DFT results

Crystal	Symmetry	Case	Theory	Remark	Result
HfVCo2B6	C2/m	-	PBEsol	-	volume 8 Å^3/atom
InTe	-	atomically thin sheet, at the lattice parameters of InSe	r2SCAN	-	E_vac − E_CBM 3.6 eV
TiCu2Al	P4/mmm	-	HSE06	-	electronic density of states near the Fermi level (within about 0.2 eV) 0.377 states/eV per atom; spin polarization near the Fermi level 3.92 %; maximum local spin moment 0.860 μB
Sc6Ru4FeCo	P4/mmm	+3% [100] uniaxial strain, lateral dimensions fixed	r2SCAN	-	electronic density of states near the Fermi level (within about 0.4 eV) 0.706 states/eV per atom; spin polarization near the Fermi level -27.90 %; maximum local spin moment 2.836 μB
HfVSe2Te2	P3m1	at 1.5 GPa	rev-vdW-DF2	-	net magnetization 0.2 μ_B/atom
CsYHgSe3	Cmcm	+0.75% uniaxial strain along [010]	PET-OMAD-S+D3(BJ) (machine-learned potential)	-	strain energy per atom 0.147 meV per atom; uniaxial stress σ (positive in tension) 0.224 GPa
Hf4GaC2Te	P-6m2	-	PBEsol	-	electronic density of states near the Fermi level (within about 0.2 eV) 0.212 states/eV per atom
KNi2S2	I4/mmm	-	HSE06	doubtful: it relaxed to a cell whose proportions differ from the given one's by over 8%	formation energy -0.6 eV/atom
Hf3Rh2PdAl3	P-62m	(0001) in-plane biaxial strain of -3%	PET-OMat-S (machine-learned potential)	-	volume 17 Å^3/atom
TaMoCo5Ru	P4/mmm	-	MACE-MPA-0 (machine-learned potential)	without LO-TO splitting	highest-frequency Γ mode without LO–TO splitting 242 cm-1
Cr2CoGe	P4/mmm	-	rVV10	-	volume 12 Å^3/atom
SrMg6Al2	P4/mmm	(001) in-plane biaxial strain of +1.5%, no out-of-plane cell relaxation	rSCAN	doubtful	electronic density of states near the Fermi level (within about 0.2 eV) 0.355 states/eV per atom